monoclinic S6SnTaZr (space group Cm) by HSE06 hybrid DFT (remark: doubtful: it includes the strain energy of another functional's geometry) -> formation energy -1.05 eV/atom
trigonal Mg2SnY3 (space group P-3m1) by MGGAC -> density of states within about 0.2 eV of the Fermi level 0.480 states/eV per atom